First-principles data

Si5C5H2 (P-3m1)
functional: DFT (r2SCAN)
r2SCAN high-frequency relative permittivity: 5.42

Ba2CdS2F2 (P4_2/nmc)
functional: DFT (r2SCAN)
shear modulus of elasticity: 27 GPa
modulus of elasticity: 69 GPa

Ti4Co9Al3 (P4/mmm)
functional: DFT (r2SCAN)
bulk modulus B0: 176 GPa

LiMg15Al2Te18 (P-1)
functional: DFT (r2SCAN)
bulk modulus B0: 32 GPa

CuTcO4(11-20) surface (P6_3mc)
functional: r2SCAN+U+rVV10
γ_surf: 0.36 J m⁻²

NaAg2Mg2Ga3S8 (P2)
functional: hybrid DFT (HSE06)
net magnetic moment μ: 0.00 Bohr magnetons per atom

Cr5C4 (I4/m)
functional: DFT (r2SCAN)
ΔEf: 0.03 eV per atom

Rh3In5GaTe (Fmm2)
functional: DFT (r2SCAN)
mass density: 8.87 g cm⁻³
energy above the lowest-energy combination of other phases: 66 meV per atom
energy of cohesion: 3.78 eV per atom
N(EF): 0.28 per eV per atom